Simulation summary

Q: What does PET-OMat-S (machine-learned potential) give for Pb_Ta (next to 8 Nb) in Nb5Ta4 (space group P-3m1) (1 in 16)?
A: The substitution energy is 0.93 eV.

Q: What does DFT-LDA give for the (100) face of CoH3Sc (space group Cmcm) (5.2 Å film)?
A: The density of states within about 0.2 eV of the Fermi level is 0.425 states/eV per atom, the spin polarisation near the Fermi level is 10.96 % and the largest spin moment on one atom is 0.680 μB.

Q: What does r2SCAN meta-GGA give for Zn substituting for Al in fluorite-type PtAl2 (space group Fm-3m) (1 in 16)?
A: The density of states within about 0.4 eV of the Fermi level is 0.374 states/eV per atom.

Q: What does DFT (PBEsol) give for the (10-11) face of Ti2V2W3 (space group R-3m) (7.5 Å film)?
A: The surface energy is 2.93 J/m².

Task: estimate the DFT (PBEsol) result for In_W in a sheet of MoS3SeW (1 in 6) (remark: doubtful).
Answer: work function 5.55 eV

Q: What does SOGGA give for Cd substituting for Ca (12-fold site) in Ca3Pd9B2Ge (space group P-3) (1 in 9)?
A: The density of states within about 0.4 eV of the Fermi level is 0.340 states/eV per atom.

Q: What does r2SCAN meta-GGA give for the (110) face of MgTiZn2 (space group Fm-3m) (8.9 Å film) (remark: doubtful)?
A: The density of states within about 0.2 eV of the Fermi level is 0.706 states/eV per atom.

Task: estimate the HSE06 hybrid DFT result for AgC4N3 (space group Ima2).
Answer: theoretical widest gap near the Fermi level 4.699 eV and theoretical gap between filled and empty levels 4.699 eV

Q: What does HSE06 hybrid DFT give for Al2WO6 (space group P-31m)?
A: The volume is 9.3 Å³ per atom.

Q: What does r2SCAN meta-GGA give for Sb_As^0 (site 1 of 3) in As3BGa4Sb2 (space group Cm) (30-atom cell)?
A: The mean outward shift of the defect site's first shell of neighbours is 0.132 Å and the largest shift of a host atom is 0.137 Å.

Task: estimate the DFT (PBEsol) result for V_Zr^0 in Zn3Zr (space group P63/mmc) (24-atom cell).
Answer: density of states within about 0.4 eV of the Fermi level 0.430 states/eV per atom

Task: estimate the r2SCAN+SOC result for Ge_Sn in Ir2LaSbSn (space group Cmme) (1 in 6) (remark: doubtful: it includes the strain energy of another functional's geometry).
Answer: substitution energy -0.16 eV